Simulation summary

DFT (r2SCAN) run on Hf3CoSi3 (C2/m) finished: r2SCAN work of adhesion to Ru(0001) = 4.00 J m-2, r²SCAN-calculated excess energy per unit area of the interface with Ru(0001) = 0.71 J m-2, adhesion-to-cohesion ratio for contact with ruthenium (0001) at the r²SCAN level = 0.71
DFT (r2SCAN) run on titanium niobium carbide (TiNb2C2) (#166), partner: Ru(0001) finished: r2SCAN work of adhesion to Ru(0001) = 5.19 J m-2, adhesion-to-cohesion ratio for contact with ruthenium (0001) at the r²SCAN level = 0.921, r²SCAN-calculated excess energy per unit area of the interface with Ru(0001) = 0.30 J m-2
DFT (r2SCAN) run on CaYNi (Cmcm) finished: r2SCAN work of adhesion to Ru(0001) = 2.00 J m-2, r²SCAN-calculated excess energy per unit area of the interface with Ru(0001) = 1.26 J m-2, adhesion-to-cohesion ratio for contact with ruthenium (0001) at the r²SCAN level = 0.355